| Compound | Space group | Case | Method | Remark | Formation enthalpy [eV atom⁻¹] | measured |
|---|---|---|---|---|---|---|
| rock-salt hafnium(III) nitride | - | - | SCAN | - | -1.96 | formation enthalpy -88.2 kcal/mol, or -1.91 eV/atom (B1, 298 K) |
| AlHf₃ | Pmmn, No. 59 | - | rMS-RPBEl | doubtful: it includes the strain energy of another functional's geometry | -0.21 | - |
| In8BiSb | P-3m1 | 1 + 1 superlattice | MACE-MPA-0 (machine-learned potential) | - | 0.03 | - |
| AgMgY₂ | Fm-3m, No. 225 | - | LAK | doubtful: it includes the strain energy of another functional's geometry | -0.13 | - |
| GaIrRuTi | P3m1, No. 156 | 3:3 superlattice | GGA-PBEsol | - | -0.70 | - |
| Cu₂InNi₂Y | Imm2, No. 44 | 1:1 superlattice | MS-B86bl | doubtful: it includes the strain energy of another functional's geometry | -0.32 | - |
| Rh₂Ti | C2/m, No. 12 | - | MACE-MPA-0 (machine-learned potential) | - | -0.69 | - |
| BaLiAs | Cmcm | - | r²SCAN | - | -1.01 | - |
| GeMo₂NbSiZr | Pm, No. 6 | 1:1 superlattice | PET-MAD-S 1.6 (machine-learned potential) | - | -0.59 | - |
| PdPt₄V | C2/m, No. 12 | - | DFT-LDA | doubtful: it includes the strain energy of another functional's geometry | -0.29 | - |
| ordered Zr₀.₅Ti₀.₅Ir₃ | Fm-3m, No. 225 | 1:1 superlattice | GGA-PBEsol | - | -0.72 | - |
| aluminium monoselenide | Fm-3m, No. 225 | - | r²SCAN | - | -0.45 | - |
| Cu₂NbNi₂Ti | P-3m1, No. 164 | - | MACE-MPA-0 (machine-learned potential) | - | -0.16 | - |
| ZrHf2Se | Cmcm | - | MACE-MPA-0 (machine-learned potential) | - | -0.61 | - |
| BeMgCdSSe2 | Pmm2 | 1 + 1 superlattice | optPBE-vdW | doubtful: it includes the strain energy of another functional's geometry | -0.94 | - |
| AlTa₄TiW₂ | P4/mmm, No. 123 | 2:2 superlattice | DFT-LDA | doubtful: it includes the strain energy of another functional's geometry | -0.03 | - |
| CuNb₂ | I4/mcm, No. 140 | - | MS-PBEl | doubtful: it includes the strain energy of another functional's geometry | 0.06 | - |
| CdSb₂Sr | P4/nmm, No. 129 | - | GGA-PBEsol | - | -0.59 | - |
| B2 PdAl | Pm-3m | - | rev-vdW-DF2 | - | -0.86 | PdAl (phase not stated): formation enthalpy -180 kJ/mol |
| AlFe₂Ti | P4/mmm, No. 123 | - | GGA-PBEsol | - | -0.45 | - |
| CoMnNi₂ | P4/mmm, No. 123 | - | BLYP | doubtful: it includes the strain energy of another functional's geometry | 0.01 | - |
| GaPd₂Sr₂ | Fdd2, No. 43 | - | GAM | doubtful: it includes the strain energy of another functional's geometry | -0.43 | - |
| CsCl-type ruthenium monosilicide | Pm-3m, No. 221 | - | DFT-LDA | - | -0.67 | RuSi (phase not stated): formation enthalpy -84.5 kJ/mol (298 K) |
| GeO₂Pt₂Sn | Pc, No. 7 | 2:2 superlattice | LAK | doubtful: it includes the strain energy of another functional's geometry | -0.90 | - |
| RhTi₄Zn | P4/mmm, No. 123 | 1:1 superlattice | DFT-LDA | doubtful: it includes the strain energy of another functional's geometry | -0.39 | - |
| CaORh | P4₂/mmc, No. 131 | - | TM | doubtful: it includes the strain energy of another functional's geometry | -1.23 | - |
| BiO₃Y | P3m1, No. 156 | 1:1 superlattice | HSE | - | -2.38 | - |
| AlOTi₂ | P6₃/mmc, No. 194 | - | HSE | - | -1.53 | - |
| BeCaHSb | P3m1, No. 156 | - | PET-MAD-S 1.6 (machine-learned potential) | - | -0.67 | - |
| AlPd₂ | I4/mcm, No. 140 | - | DFT-LDA | doubtful: it includes the strain energy of another functional's geometry | -0.67 | - |
| BCuSSe | P-4, No. 81 | 2:2 superlattice | HSE | - | -0.34 | - |
| BaCdSb₂ | P4/nmm, No. 129 | - | PET-OMAD-S (machine-learned potential) | - | -0.62 | - |